DFT results

We ran SevenNet-l3i5 (machine-learned potential) on tetragonal MoTi4 (I4/m) (remark: without LO-TO splitting) and found that its maximum zone-center phonon frequency (no LO-TO splitting) is 196 1/cm. When monoclinic CsCl2 (C2/m) is calculated with r²SCAN (remark: without LO-TO splitting), the maximum zone-center phonon frequency (no LO-TO splitting) is 341 1/cm. When hexagonal ScSeF (P63/mmc) is calculated with PBEsol (remark: without LO-TO splitting), the maximum zone-center phonon frequency (no LO-TO splitting) is 365 1/cm. When tetragonal PtRuSc2 (P4/mmm) is calculated with SOGGA (remark: without LO-TO splitting), the maximum zone-center phonon frequency (no LO-TO splitting) is 339 1/cm.